| formula | symmetry | case | theory | remark | result |
|---|---|---|---|---|---|
| RuAl(110) with 1.0 F per nm² on its terrace | - | etch step *RuF + *F → RuF2(g) (the Ru is an adatom, and takes F from the terrace), 1.00 nm² cell | r2SCAN+rVV10 | r2SCAN+rVV10's magnetism here may be an artefact | Bader charge of the reacting F atom at the transition state -0.63 e |
| polar orthorhombic hafnium(IV) oxide | Pca2_1 | (Zr_Hf–C_O) defect complex, charge +1, spin 1/2, on the O site with 4 Hf at a mean 2.18 Å, about C1 symmetry | r2SCAN on HSE06 geometries | the electron may be partly the host's own | spin population summed over all C atoms 0.64 electrons; spin population summed over all Hf atoms 0.10 electrons; spin population summed over all O atoms 0.26 electrons; spin population summed over all Zr atoms 0.00 electrons |
| the reaction N2O* → NO* + N* on Rh(111) precovered with 1.9 (Cp) per nm² | - | 1.57 nm² cell | harmonic transition-state theory on optB88-vdW//rev-vdW-DF2 | the same calculation in rev-vdW-DF2 missed its lab check on clean surfaces' barriers | log10(k_f/s⁻¹) at 200 °C 8.9; log10(k_f/s⁻¹) at 300 °C 9.6; log10(k_f/s⁻¹) at 400 °C 10.1; log10 of the reverse rate constant in s⁻¹ at 300 °C, per site at unit coverages -4.8; common logarithm of the reaction probability per surface collision from the gas phase at 300 °C, layer blocking not included 0.0 |
| gas-phase silylation Ni(Me-amd)2 + Si2H6 → Ni(Me-amd)(SiH3) + SiH3N(C(CH3)(NCH3))(CH3) | - | Me-amd: N,N'-dimethylacetamidinate | ωB97M-V//ωB97X-D3(BJ) | - | Eckart tunneling correction factor at 100 °C for the highest transition state on the triplet path 1; Eckart tunneling correction factor at 200 °C for the highest transition state on the triplet path 1; Eckart tunneling correction factor at 300 °C for the highest transition state on the triplet path 1; Eckart tunneling correction factor at 400 °C for the highest transition state on the triplet path 1 |
| elementary step SiH2Cl2* → SiH2Cl* + Cl* on NiSi(111) (Ni/Si termination) precovered with 1.9 cyclopentadienyl (Cp) per nm² | - | 1.54 nm² cell | optB88-vdW//rev-vdW-DF2 | the same calculation in rev-vdW-DF2 missed its lab check on clean surfaces' barriers; getting through the layer probably has a higher barrier; only an estimate, as no saddle converged; the clean surface's cell may differ in width; the clean surface's value is doubtful; it binds differently on the clean surface | transition-state destabilisation relative to the clean surface, both energies referenced to the gas (positive = less stable) -0.32 eV |
| rhombohedral lanthanum aluminium oxide | - | Sb_Al center, net spin 0 μB at charge +2 and 1 μB at charge +1 | HSE | one charge is never the lowest (negative U); such values missed their lab check | Franck–Condon shift d_FC in charge state +2, from the geometry of charge state +1 1.64 eV; Huang–Rhys factor in charge state +2, starting from the geometry of charge state +1 23; effective mode energy in charge state +2, one-dimensional +2/+1 configuration coordinate 69 meV; effective mode energy in charge state +1, one-dimensional +2/+1 configuration coordinate 65 meV; emission linewidth at 0 K for hole capture by the +1 charge state 0.75 eV |
| initially bare Cu2O(111), after replacing 7.3 O per nm² by 2 Cl each | - | 1.24 nm² cell | r2SCAN+rVV10 | a rebuilt layer, which a real surface needn't reach; from a provisional projection | ⟨ICOHP⟩ of intact Cu–Cu back bonds prior to surface modification (lifted surface Cu bearing 3 added Cl) -1.05 eV; mean ICOHP of the surviving back bonds to copper after modification, for a lifted surface copper atom bonded to 3 of the added chlorine atoms -0.39 eV |
| diamond-cubic germanium | - | (P_Ge–P_Ge) defect complex, net spin 1 μB at charge +1 and 0 μB at charge 0 | HSE | the pair isn't bound at some charges; such values missed their lab check | Franck–Condon shift d_FC in charge state +1, from the geometry of charge state 0 0.18 eV; Huang–Rhys factor in charge state +1, starting from the geometry of charge state 0 12; effective mode energy in charge state +1, one-dimensional +1/0 configuration coordinate 14 meV; Franck–Condon shift d_FC in charge state 0, from the geometry of charge state +1 0.18 eV; Huang–Rhys factor in charge state 0, starting from the geometry of charge state +1 12; effective mode energy in charge state 0, one-dimensional +1/0 configuration coordinate 15 meV |